Calculated properties

[DFT (LDA)] Ir2AuTe4 [Fd-3m], P substituting for Te, substitution level 1/32: density of states within about 0.4 eV of the Fermi level = 0.403 states/eV per atom
[DFT-PBEsol] CrSnO2 [R-3m], F substituting for O, substitution level 1/14 (remark: doubtful): density of states within about 0.4 eV of the Fermi level = 0.169 states/eV per atom
[AM05] NbCo4Ni [F-43m], neutral Nb antisite on the Co site, 24-atom host supercell: density of states within about 0.4 eV of the Fermi level = 1.391 states/eV per atom, spin polarisation near the Fermi level = -46.29 %, net spin moment of the cell = 13.08 μB, largest spin moment on one atom = 1.154 μB
[hybrid DFT (HSE06)] Zr2Al2Si2C5 [R-3m], Ga substituting for Al, 25% Ga doping: density of states within about 0.4 eV of the Fermi level = 0.101 states/eV per atom
[DFT-PBEsol] Ca5Pd2Ge [Fmmm], neutral Ca antisite on the Pd site (site 2 of 2), 32-atom host supercell: density of states within about 0.4 eV of the Fermi level = 0.604 states/eV per atom
[DFT (LDA)] Rh2NiAl3 [P4/mmm], neutral missing Ni atom, 24-atom host supercell: density of states within about 0.4 eV of the Fermi level = 0.339 states/eV per atom
[MS2] HfV [Pm-3m]: density of states within about 0.4 eV of the Fermi level = 0.778 states/eV per atom, spin polarisation near the Fermi level = -38.44 %, largest spin moment on one atom = 1.958 μB
[WC] CuO [P4_2/mmc]: density of states within about 0.4 eV of the Fermi level = 0.575 states/eV per atom
[DFT (r2SCAN)] Ti3Co5B2 [P4/mbm], neutral missing Ti atom (8-fold site), 40-atom host supercell: density of states within about 0.4 eV of the Fermi level = 0.513 states/eV per atom
[hybrid DFT (HSE06)] Ti4NbCN4 [I4/mmm], neutral Ti antisite on the Nb site, 50-atom host supercell: density of states within about 0.4 eV of the Fermi level = 0.334 states/eV per atom
[DFT (r2SCAN)] Cu9Al2Ge [P4/mmm], In substituting for Ge, substitution level 1/4: density of states within about 0.4 eV of the Fermi level = 0.279 states/eV per atom
[r2SCAN+SOC] CaYPd5Si2 [P4/mmm], La substituting for Y, substitution level 1/4: density of states within about 0.4 eV of the Fermi level = 0.461 states/eV per atom